Calculated properties

compound	symmetry	system	functional	remark	result
an interstitial N2 molecule in amorphous Ga2O3	-	at a site beside a void where it rests at charge 0 as an N2 molecule, with N bonded to no metal, and N bonded to no metal, Fermi level at the conduction band minimum, against N2 gas	HSE06 (relaxed in HSE06)	a learned potential made the glass; not checked against measurements; without dispersion; one site in one model	formation energy in charge state 0 0.79 eV
one cesium atom on a suspended hexagonal BN single layer with one boron monovacancy	-	where it lands, in a periodic sheet of 71 atoms	r²SCAN+rVV10	-	HOMO level, with the atom-side vacuum level as zero -4.87 eV; lowest unoccupied eigenvalue aligned to the electrostatic vacuum potential on the atom's side -2.79 eV
rock-salt AlN doped with 4.17 at.% Sc (cation basis)	-	stress-free, one quasi-random Al46Sc2N48 cell	PBEsol	-	a lattice parameter 4.068 Å
TaN (tantalum nitride)	P6̄2m	Hᵢ, under 1 bar of H2, if no compound forms	RPBE on rescaled r²SCAN geometries	not checked against measurements	log₁₀ ceq (dissolved H atoms per host atom, T = 100 °C) -18.6; log₁₀ ceq (dissolved H atoms per host atom, T = 400 °C) -12.0; log₁₀ ceq (dissolved H atoms per host atom, T = 800 °C) -9.0
electron-attachment-induced fragmentation of vapor-phase SiHFClBr into SiHFBr⁻ and neutral Cl	-	-	r²SCAN-D4//ωB97X-D3(BJ)	not checked against measurements	thermodynamic threshold energy at 0 K 2.71 eV
β-silicon nitride	-	C_Si-Hᵢ associate, charge 0, spin 1/2, about Cs symmetry, nucleus: Si with 4 N at 1.72 to 1.77 Å, 2.79 Å from the atom with the most spin, mean of 2 alike	PBEsol on HSE06 geometries	this charge is never the stable one; the isotropic part lacks core polarization	isotropic hyperfine interaction with the ²⁹Si nucleus -3.32 MHz; axial spin-dipolar term b of the ²⁹Si A-tensor (A∥ = a_iso + 2b) -1.25 MHz
the gas-phase ion-pair formation e⁻ + NH2Br → NH2⁺ + Br⁻ + e⁻	-	-	CCSD(T)//ωB97X-D3(BJ)	not checked against measurements	thermodynamic threshold energy at 0 K 9.97 eV
bare Ru(0001) vs. methylated amorphous SiO₂ standing in for SiOCH, σ(Si-CH₃) = 2.8 nm⁻², σ(OH) = 1.4 nm⁻²	-	initial uptake of tricarbonyl(trimethylenemethane)ruthenium after the inhibitor butylphosphonic acid (100 Pa; a layer with a one-molecule gap in each cell wherever it stays, which leaves SiOCH with none), precursor at 10 Pa	transition-state theory on rev-vdW-DF2//r²SCAN+rVV10 (no better than guessing on published processes)	this method missed its lab check on sticking probabilities; first steps on ideal surfaces, not a film's selectivity; one patch of a glass that a learned potential made; the limits are for a further step that takes 1 s or no time; the slab may have a lower form; this approach missed its lab check on selectivity; uptake on Ru(0001) is rough; uptake on SiOCH may be too low	lower limit of log_10[R_uptake(Ru(0001))/R_uptake(SiOCH)] at 250 °C -14.4; maximum log10 ratio of uptake rates, Ru(0001) over SiOCH, at 250 °C (upper bound) -12.0